DFT results

formula	symmetry	case	method	remark	result
monoclinic YNi$_4$Zn$_8$ intermetallic	C2/m, no. 12	-	DFT (LDA)	-	density of states N(E) averaged over approximately E$_F$ ± 0.4 eV 0.523 states/eV per atom
trigonal HgPo (mercury polonide)	P3$_1$21, no. 152	-	DFT-HSE06	-	calculated largest energy gap near the Fermi level 0.596 eV; calculated HOMO-LUMO energy gap ΔE$_{HL}$ 0.596 eV
tetragonal SnGe$_4$Si(1 0 0) slab	I$\bar{4}$m2, no. 119	H-passivated thin film, t = 8.2 Å	DFT-HSE06	-	calculated minimum direct energy gap 1.511 eV; excess energy per unit surface area vs. the bulk and free H$_2$ molecules 0.250 J m⁻²
monoclinic LiH$_3$NI	P2$_1$, no. 4	neutral $\mathrm{Vac_{H}}$ (site 1 of 3), supercell size: 24 atoms	r2SCAN+D3(BJ)-ATM	doubtful: differences from other cells or methods may come from unequal k-meshes, smearings or other settings	maximum site-projected spin moment 0.314 μ_B
Co2AlSi2	P-3m1	Sc substituting for Al, 1 in 9	SCAN+rVV10	doubtful: it includes the strain energy of another functional's geometry	substitutional energy 0.77 eV
hexagonal barium chromium sulfide (BaCrS$_3$)	P6$_3$/mmc, no. 194	-	OFR2	-	density of states N(E) averaged over approximately E$_F$ ± 0.4 eV 0.626 states/eV per atom; spin polarization P close to the Fermi level 51.46 %; maximum site-projected spin moment 1.952 μ_B
cesium sodium iron chloride double perovskite	-	-	mBEEF	-	net spin moment 0.50 Bohr magnetons per atom
cubic EuHg intermetallic	Pm$\bar{3}$m, no. 221	(1 1 0) surface, 8.1 Å thin film	DFT-HSE06	doubtful: it includes the strain energy of another functional's geometry	specific surface energy 0.57 J m⁻²
hexagonal tantalum tungsten carbide (TaWC$_2$)	P$\bar{6}$m2, no. 187	(11$\bar{2}$0) surface, 7.4 Å thin film	DFT-PBEsol	-	specific surface energy 3.46 J m⁻²
monoclinic BaPt$_3$ intermetallic	C2/m, no. 12	$\mathrm{La_{Ba}}$ (20-fold site), 1 in every 9 substituted	DFT-PBEsol	-	density of states N(E) averaged over approximately E$_F$ ± 0.4 eV 0.574 states/eV per atom
Y5PtS4	I4/mmm	neutral Pt-on-Y antisite (next to 6 S), 30-atom cell	DFT-PBEsol	-	average outward displacement of the defect's nearest neighbors 0.018 Å; displacement d$_{max}$ of the most displaced host atom 0.260 Å
orthorhombic barium calcium zinc phosphide (BaCaZnP$_2$)	Cmc2$_1$, no. 36	(1 0 0) surface, 6.3 Å thin film	r2SCAN+rVV10	-	calculated minimum direct energy gap 0.863 eV